DFT results

Ir(EtCp)(cod) adsorbed on Ir(211) precovered with 7.7 NH per nm², 1.82 nm² cell, cod: 1,5-cyclooctadiene by rev-vdW-DF2 (remark: this method missed its lab check on clean surfaces; an adsorbed state may be short-lived; an adsorbate's ring lies on the surface, and has nearly left its metal; it binds differently on the clean surface) -> change in adsorption energy relative to the clean surface (positive = weaker binding) 3.28 eV
HCOO(ad) on a Mo(321) slab preloaded with 1.8 acac ligands per nm², 1.67 nm² cell, acac: acetylacetonate by rev-vdW-DF2 (remark: this method missed its lab check on clean surfaces; the layer has a lower arrangement that the search missed; the clean surface's cell may differ in width) -> change in adsorption energy relative to the clean surface (positive = weaker binding) -0.05 eV
Co(CO)3(NO)/Si-terminated CoSi2(111) with an N precoverage of 5.4 nm⁻², in-plane cell area 1.12 nm² by rev-vdW-DF2 (remark: this method missed its lab check on clean surfaces; the surface itself rearranges; the layer rearranges into a higher form than its reference, and a lower one may exist; the layer has a lower arrangement that the search missed; may include a further rebuilding of the surface; the layer is metastable; it binds differently on the clean surface) -> change in adsorption energy relative to the clean surface (positive = weaker binding) -1.24 eV
Co(iPr-amd)2 adsorbed on Co/Si-terminated CoSi(100) precovered with 0.6 iPr-amd per nm², 1.56 nm² cell, iPr-amd: N,N'-diisopropylacetamidinate by optB88-vdW//rev-vdW-DF2 (remark: the same calculation in rev-vdW-DF2 missed its lab check on clean surfaces; an adsorbed state may be short-lived; close to its periodic image, so may depend on the cell's size) -> change in adsorption energy relative to the clean surface (positive = weaker binding) 1.21 eV
HCOO adsorbed on Rh(211) precovered with 1.7 hfac per nm², 1.78 nm² cell, hfac: hexafluoroacetylacetonate by r²SCAN+rVV10//rev-vdW-DF2 (remark: the same calculation in rev-vdW-DF2 missed its lab check on clean surfaces; the layer has a lower arrangement that the search missed; the search may have missed a lower arrangement of the layer; the slab's lower magnetic state isn't used; the clean surface's cell may differ in width) -> change in adsorption energy relative to the clean surface (positive = weaker binding) 0.01 eV
H2O adsorbed on Si-terminated IrSi(011) (axes b < a < c) precovered with 5.1 OH per nm², in-plane cell area 1.57 nm² by r²SCAN+rVV10//rev-vdW-DF2 (remark: the same calculation in rev-vdW-DF2 missed its lab check on clean surfaces; it binds differently on the clean surface) -> change in adsorption energy relative to the clean surface (positive = weaker binding) 0.13 eV
HCO on ruthenium(10-15) with a Me-amd precoverage of 2.4 per nm², 1.69 nm² cell, Me-amd: N,N'-dimethylacetamidinate by r²SCAN+rVV10//rev-vdW-DF2 (remark: the same calculation in rev-vdW-DF2 missed its lab check on clean surfaces; an adsorbed state may be short-lived; the clean surface's cell may differ in width) -> change in adsorption energy relative to the clean surface (positive = weaker binding) 0.16 eV
Ni(CO)4 adsorbed on the N(CH3)2-precovered (2.6 nm⁻²), Ni/Si-terminated NiSi(111) surface, in-plane cell area 1.16 nm² by RPBE//rev-vdW-DF2 (remark: the same calculation in rev-vdW-DF2 missed its lab check on clean surfaces; an adsorbed state may be short-lived; it binds differently on the clean surface) -> change in adsorption energy relative to the clean surface (positive = weaker binding) -0.28 eV
atomic Cl adsorbed on Si-terminated tetragonal MoSi2(112) precovered with 3.6 (Cp) per nm², in-plane cell area 1.65 nm² by rev-vdW-DF2 (remark: this method missed its lab check on clean surfaces; the search may have missed a lower arrangement of the layer; the clean surface's cell may differ in width) -> change in adsorption energy relative to the clean surface (positive = weaker binding) 0.35 eV
Si2H6 adsorbed on the I-precovered Si-terminated C54-TiSi2(111) surface (5.9 I/nm²), in-plane cell area 1.36 nm² by RPBE//rev-vdW-DF2 (remark: the same calculation in rev-vdW-DF2 missed its lab check on clean surfaces; an adsorbed state may be short-lived; the layer has a lower arrangement that the search missed; it binds differently on the clean surface) -> change in adsorption energy relative to the clean surface (positive = weaker binding) 0.16 eV
AlH(CH3) adsorption on Al-terminated θ-phase CuAl2(001) bearing 2.2 preadsorbed 1-dimethylamino-2-propoxide ligands per nm², 1.83 nm² cell, dmap: 1-dimethylamino-2-propoxide by optB88-vdW//rev-vdW-DF2 (remark: the same calculation in rev-vdW-DF2 missed its lab check on clean surfaces; the surface itself rearranges; the clean surface's cell may differ in width) -> change in adsorption energy relative to the clean surface (positive = weaker binding) -0.01 eV
Al(CH3)3 on Al-terminated Al3Ti(110) with 3.6 preadsorbed CH3CH(CH3)O per nm², in-plane cell area 1.4 nm² by rev-vdW-DF2 (remark: this method missed its lab check on clean surfaces; an adsorbed state may be short-lived; it binds differently on the clean surface) -> change in adsorption energy relative to the clean surface (positive = weaker binding) 0.55 eV